At the r2SCAN molecular dynamics level, one impact of a neutral 25 eV He atom on rearranged amorphous Si₃N₄ with F and NH (incidence normal to the surface, impact site 0.1 Å from the uppermost Si atom, passing 0.69 Å from F sitting 0.6 Å above the top and 0.10 Å from Si sitting 0.8 Å below the top, target at 0 K) (remark: not checked against measurements; one trajectory, not a mean; a learned potential made the glass) shows a N_broken, slab bonds still broken between remaining atoms after relaxing of 2 and a count of newly formed bonds among the remaining slab atoms after relaxation of 2. According to HSE, a Zn vacancy with added 2 H near the interface of amorphous Al2O3 on ZnO(11-20) (at a depth of 2.3 Å in the ZnO from interface 1) (remark: one site in one model; not checked against measurements) has an energy released on binding 2 free H atoms at constant charge +1 of 9.30 eV, an energy released on binding 2 free H atoms at constant charge 0 of 10.56 eV, an energy gained on binding 2 isolated hydrogen atoms, Fermi level at mid-gap of ZnO of 10.11 eV and an E_bind (positive = bound) referenced to 2 H atoms in vacuum, EF = EC of ZnO of 7.68 eV. According to HISS, V_O near the SiO₂/Si(001) interface (layer: amorphous SiO₂, distance from interface 2: 3.1 Å, bonded atoms: 2 Si) (remark: one site in one model; one charge is only metastable; the carrier is trapped on other atoms nearby; its rebonding leaves an atom further out short of a bond; the defect moves or rebonds away from this site; the same calculation in HSE06 missed its lab check) has a thermodynamic charge-state transition energy (+1/0) from the top of the silicon valence band of -1.02 eV. At the BEEF-vdW on rev-vdW-DF2 geometries level, an ordered monolayer of the amine C10H6F17N (R-NH2 → RNH2*, R = 1H,1H,2H,2H-perfluorodecyl) on bare Au(111) surface (2.75 × 10¹⁴ molecules/cm², 1 per cell) (remark: this kind of calculation missed its lab check; such changes were mostly too negative; without the herringbone reconstruction) shows a work function difference (coated minus uncoated) of -1.15 eV. According to r²SCAN, W at the Σ5 (001) twist grain boundary in fcc Rh (substituting for Rh, 1.38 solute atoms per nm²) has a nearest-neighbour W–Rh spacing (minimum) of 2.61 Å, a Bader charge of the W solute of 1.19 e and a GB expansion along the plane normal, referenced to the clean GB of 0.01 Å. According to r2SCAN+rVV10, the reaction Ge-O + NH3 → Ge-NH2 + H-O of one molecule with one Ge-O bond in amorphous GeO2 (at one 1.77 Å bond picked for a low transition state, with the attacked Ge bonded to 4 O, and the leaving O to 2 Ge at an angle of 114° to the bond, at the transition state) (remark: a learned potential made the glass) has an imaginary-mode wavenumber with the rest of the host held rigid of 92 1/cm, a distance between the attacked Ge and the leaving O of 2.59 Å, a r(Ge_attacked–N_molecule) of 1.90 Å, a separation between the incoming molecule's N and the transferred H of 1.09 Å and an O···H distance (leaving atom to transferred atom) of 1.51 Å. According to r2SCAN-D4//ωB97X-D3(BJ), the gas-phase dissociative ionization e⁻ + CoCp(vtms) → CoCp + SiMe3(vinyl)⁺ + 2 e⁻ (vtms: vinyltrimethylsilane) (remark: not checked against measurements) has an Eth (thermochemical, 0 K) of 11.12 eV. According to RPBE, Sc on Nb's site in Nb [Im-3m] (remark: the same calculation in PBEsol missed its lab check) has a relaxation volume of 4.3 Å^3, a rate of change of formation energy with (110) in-plane biaxial tensile strain of -23 meV/% and a strain coefficient of the formation energy for uniaxial stress along [100], tension positive of -13 meV/%. At the ωB97M-V//r2SCAN+rVV10 level, HNMe2 adsorbed on bare anatase TiO2(001) (coverage 0.78 per nm², intact) (remark: the real surface's reconstruction is left out; the surface is metastable, as it has a lower form; a bond of the surface opens) shows an adsorbate binding energy Eb (more negative = stronger binding) of -2.08 eV. According to r²SCAN, interstitial H in InAlP2 [P-4m2] has a Bader charge of the H atom in charge state +1 of -0.57 e and a Bader charge of the H atom in charge state -1 of -0.78 e. At the GGA-PBEsol level, layered hexagonal GaN doped with 33.3 cat% Gd, held flat (εxx = εyy = -3% referred to the wurtzite phase's (0001) plane, one SQS realization, Ga₃₂Gd₁₆N₄₈) (remark: not checked against measurements) shows a unit-cell edge length a of 3.303 Å and a lattice parameter c of 5.966 Å. At the rev-vdW-DF2 level, the band of the Si-O stretch of OH bonded to Si (mixed with the motion of the slab's own bonds; the higher in wavenumber of 2 such; 2 modes per cell) at the reacting site after the step O-Ru(C5H5)* + HCOOH → O-Ru(O2CH)* + CpH (earlier: RuCp2 binds at O-H and loses Cp as CpH) on OH-terminated α-cristobalite SiO₂(101) with 4.9 single Si-OH groups per nm² (1.6 nm² supercell) (remark: not checked against measurements; the product may have lower forms) shows an out-of-plane IR intensity per cell of 33 km/mol.